When Ti2GeSi3 in Pmm2 is calculated with DFT-PBEsol, the formation energy per atom is -0.5 eV/atom.
When tetragonal Li2HgSiSe4 in No. 121 is calculated with DFT-PBEsol, the Debye temperature from elastic constants is 197.2 K.
When tetragonal Ba3Lu2O7 in No. 139 (pressurized to 3 GPa) is calculated with DFT-PBEsol, the average DOS within approximately ±0.4 eV of the Fermi level is 0.787 states/eV per atom.
We ran DFT-PBEsol on monoclinic MgZn3S2Te2 in No. 5 and found that its longitudinal wave velocity of the polycrystalline aggregate is 4.375 km s⁻¹, its transverse elastic wave velocity in the polycrystal is 2.253 km s⁻¹ and its Debye temperature from elastic constants is 259.8 K.
When monoclinic Na2BiInTe4 in No. 10 is calculated with SevenNet-0 (machine-learned potential), the formation energy per atom is -0.6 eV/atom.
When tetragonal InAlPAs in No. 115 is calculated with DFT (LDA), the cell volume per atom is 23 A^3/atom.
We ran PET-OMAD-S (machine-learned potential) on Si5C in P-6m2 (remark: without LO-TO splitting) and found that its maximum zone-center phonon frequency (no LO-TO splitting) is 724 cm-1.
We ran CAM-B3LYP+SOC on KLaTi2O6 in C2/m (-2% uniaxial strain along [010]) and found that its computed minimum direct band gap is 8.179 eV.